Computed values

r2SCAN on PBEsol geometries predicts that chlorine atoms randomly occupying tungsten lattice sites in W (tungsten) in Im-3m (defect-to-lattice-site ratio 6.0:100) (remark: many defects may have changed form on relaxing) has a density of states at the Fermi level of 0.42 states/(eV atom).
rev-vdW-DF2//r2SCAN+rVV10 predicts that the reaction N-H* + In(acac)3 → N-In(acac)2* + Hacac (first ligand exchange) on β-phase Si3N4(0001) at coverages of 6.0 NH2 nm⁻² and 6.0 NH nm⁻² (computational cell spanning 1.50 nm^2) (remark: r2SCAN+rVV10 missed its lab check on barriers; a higher saddle may lie on the way; no saddle was found) has a forward barrier from the adsorbed state of 1.57 eV and an overall energy barrier including desorption (largest rise from any state to a subsequent one) of 1.57 eV.
DD-PBE0 on r2SCAN geometries predicts that an added rhodium atom in amorphous SiOₓ at x = 1.5 (q = 0, average of the lowest-energy sites of the cells) (remark: not checked against measurements; the glass is a bond-switching model; the glass settled further in some cells) has a solution energy relative to a free rhodium atom of -2.46 eV.
PBEsol ΔSCF on r2SCAN+rVV10 geometries gives an O atom (bonded to H and P; one of 2 alike) of intact adsorbed BuPO3H2 on pristine copper (111) substrate (at a coverage of 0.67/nm²) (remark: not checked against measurements) a core-level O 1s binding-energy shift (relative to O bonded to H and P in gaseous BuPO3H2, after adding the adsorbate-free surface's work function) of -1.61 eV.
HISS gives a Si dangling bond (backed by two C and one N) with added NH2 near the interface of nitrided SiO2 on 4H-SiC(11-20) (0.7 Å into the 4H-SiC from interface 2) (remark: one site in one model; the site was built around H, so may be tight; a lower structure may be missing; its depth differs with its charge; not checked against measurements) a passivation reaction energy (negative if exothermic) exchanging atoms with N2 molecules and H2 molecules (Fermi level at mid-gap of 4H-SiC) of -3.02 eV and a ΔE_pass for NH3 → 1/2 H2 passivation (exothermic < 0), E_F at midgap of 4H-SiC of -1.80 eV.
BEEF-vdW on rescaled rev-vdW-DF2 geometries gives Nb_Co in CoSi2(110) (Co/Si-terminated, site depth 3.8 Å) (remark: the same calculation in rev-vdW-DF2 missed its lab check on pure metals; metastable, as the impurity lies lower away from the site) a substitution energy of Nb for Co relative to solid Nb and ferromagnetic bulk Co of 2.02 eV.
RPBE//rev-vdW-DF2 gives AlH(CH3)2* → AlH(CH3)* + CH3* on Al-terminated Al3Ta(110) with 8.6 CH3 nm⁻² preadsorbed (periodic surface cell of 1.4 square nanometres) (remark: the layer has a lower arrangement that the search missed; the surface itself rearranges; the layer rearranges into a higher form than its reference, and a lower one may exist; only an estimate, as no saddle converged; a reactant or product has no intact minimum; it binds differently on the clean surface) a difference in gas-referenced transition-state energy between the covered and clean surfaces (covered − clean) of 2.27 eV.
TASK on r2SCAN geometries gives F-43m AlP with [Te_P] = 1.5×10²¹ cm⁻³ (6.25% of P sites) (neutral dopants in a periodic supercell, undoped r2SCAN lattice parameters, without SOC) (remark: not checked against measurements) a change in VBM energy due to doping, with the host atom cores as reference of -0.075 eV, a spectral weight retained by the valence band edge of 99 %, a Te share of the VB edge of 8.0 %, a ΔE_C on doping (host-core aligned) of -0.166 eV, a CBM spectral weight of 99 % and a proportion of the CBM wavefunction residing on Te of 4.2 %.